{"formula": "ordered Y3Sc0.5Ga0.5N4", "sg": "R-3m, No. 166", "case": "C_N center (site 2 of 4), 1 in 24", "xc": "HSE06", "remark": "doubtful: a hybrid seldom loses a moment, so this one has probably kept a false state from its start", "computed widest gap near the Fermi level [eV]": 0.671, "computed gap between filled and empty levels [eV]": 0.000, "net spin moment of the cell [μB]": 0.000, "largest spin moment on one atom [μB]": 0.001}